{"formula": "otherwise H-terminated Si(110)", "case": "band of the antisymmetric deformation of SnH3 bonded to Si (2 modes per cell) at the reacting site after the step SnH4(g) → SnH3* + H* (at two bonded surface atoms (bare Si and bare Si)), A_cell = 1.3 nm²", "xc": "PBEsol", "remark": "not checked against measurements; the product may have lower forms; rough, from few k-points", "infrared intensity per cell, sum of the two in-plane polarizations [km/mol]": 130}
{"formula": "β-Si3N4(0001) (NH2: 6.0 nm⁻², NH: 6.0 nm⁻²)", "case": "band of the Si-N stretch of NH bonded to Hf and Si (mixed with the rock of NH2 bonded to Si; one mode per cell) at the reacting site after the step N-H* + HfCp(NMe2)3 → N-Hf(C5H5)(NMe2)2* + HNMe2, A_cell = 1.5 nm²", "xc": "r2SCAN+rVV10", "remark": "not checked against measurements; the product may have lower forms", "surface-normal component of the infrared intensity per cell [km/mol]": 100}
{"formula": "α-cristobalite SiO2(101) with 4.9 single silanols per nm²", "case": "band of the skeletal bend at CH bonded to two C and Ir (mixed with the antisymmetric Ir-C stretch of CH bonded to two C and Ir; the 2nd highest in wavenumber of 4 such; 2 modes per cell) at the reacting site after the step O-H* + Ir(MeCp)(chd) → O-Ir(chd)* + MeCpH (chd = 1,3-cyclohexadiene), 1.6 nm² cell", "xc": "PBEsol", "remark": "not checked against measurements; the product may have lower forms; less sure, as it couples to atoms that were held; rough, from few k-points", "infrared intensity per cell, sum of the two in-plane polarizations [km/mol]": 25}
{"formula": "Ru(0001), with a quarter layer of O in hcp hollows (2×2)", "case": "band of the rock of CH3 bonded to C (mixed with the wag of CH2 bonded to C and Zn; the 2nd highest in wavenumber of 4 such; 2 modes per cell) at the reacting site after the step ZnEt2 → ZnEt* + Et*, A_cell = 1.0 nm²", "xc": "PBEsol", "remark": "not checked against measurements; the product may have lower forms", "surface-normal component of the infrared intensity per cell [km/mol]": 29}
{"formula": "hydrogen-covered 2×1 germanium (001) surface", "case": "band of the bend of GeH bonded to two Ge (mixed with the bend of H bonded to two Ge; the lower in wavenumber of 2 such; one mode per cell) at the reacting site after the step H* + H* → H2(g) (with both atoms from the first of two neighbouring top atoms that aren't dimerised (GeH-H and GeH-H); each site atom also has an outer H), A_cell = 2.6 nm²", "xc": "PBEsol", "remark": "not checked against measurements; the product may have lower forms", "surface-normal component of the infrared intensity per cell [km/mol]": 0.1}
{"formula": "Si0.5Ge0.5(100), dimers OH-terminated on Si and H-terminated on Ge, alternating sides along the row", "case": "band of the bend of GeH bonded to three Si (2 modes per cell) at the reacting site after the step O-H* + MoO2Cl2 → O-MoO2Cl* + HCl, A_cell = 1.2 nm²", "xc": "rev-vdW-DF2", "remark": "not checked against measurements; one random arrangement of the alloy; the product may have lower forms", "surface-normal component of the infrared intensity per cell [km/mol]": 0.3}
{"formula": "Mo(110) with no preadsorbed species", "case": "band of the antisymmetric stretch of H bonded to Mo and Si (mixed with the symmetric stretch of H bonded to Mo and Si; 2 modes per cell) at the reacting site before the step SiH3* → SiH2* + H* (earlier: SiH4 dissociates at its bond to H), A_cell = 1.1 nm²", "xc": "PBEsol", "remark": "not checked against measurements", "surface-normal component of the infrared intensity per cell [km/mol]": 1.3}
{"formula": "clean (0001) facet of hexagonal La2O3", "case": "band of the rock of CH3 bonded to Si (mixed with the antisymmetric Si-C stretch of CH3 bonded to Si; the lower in wavenumber of 2 such; 2 modes per cell) at the reacting site after the step SiMe3(NMe2) → SiMe3* + NMe2*, A_cell = 1.2 nm²", "xc": "rev-vdW-DF2", "remark": "not checked against measurements; the product may have lower forms", "surface-normal component of the infrared intensity per cell [km/mol]": 0.5}
{"formula": "Rh(111) with no preadsorbed species", "case": "band of the scissor of CH2 bonded to C and two Rh (mixed with the antisymmetric deformation of CH3 bonded to C; one mode per cell) at the reacting site before the step Et* + H* → C2H6 (earlier: C2H6 dissociates at a bond to H), A_cell = 1.0 nm²", "xc": "r2SCAN+rVV10", "remark": "not checked against measurements", "surface-normal component of the infrared intensity per cell [km/mol]": 0.1}
{"formula": "amorphous InGaZnO4 with 6.9 OH per nm²", "case": "band of the symmetric C-H stretch of CH3 bonded to Si (the higher in wavenumber of 2 such; one mode per cell) at the reacting site after the step O-H* + O-SiMe2(NMe2)* → (O)2SiMe2* + HNMe2 (earlier: SiMe2(NMe2)2 binds at O-H and loses NMe2 as HNMe2), 1.2 nm² cell", "xc": "r2SCAN+rVV10", "remark": "not checked against measurements; one small patch, and a learned potential made the glass; the product may have lower forms", "surface-normal component of the infrared intensity per cell [km/mol]": 4.3}
{"formula": "AlN(10-10) fully covered with Al–OH and N–H groups (one adsorbate per top-layer Al or N)", "case": "band of the bend of OH bonded to Al (2 modes per cell) at the reacting site after the step O-H* + HfCl4 → O-HfCl3* + HCl, A_cell = 0.9 nm²", "xc": "rev-vdW-DF2", "remark": "not checked against measurements; the product may have lower forms", "surface-normal component of the infrared intensity per cell [km/mol]": 62}
{"formula": "bare Al(111)", "case": "band of the Al-N stretch of N bonded to Al, two C and Hf (mixed with the motion of the slab's own bonds; one mode per cell) at the reacting site after the step Hf(NMe2)4 → Hf(NMe2)3* + NMe2*, 1.1 nm² cell", "xc": "rev-vdW-DF2", "remark": "not checked against measurements; the product may have lower forms", "surface-normal component of the infrared intensity per cell [km/mol]": 0.6}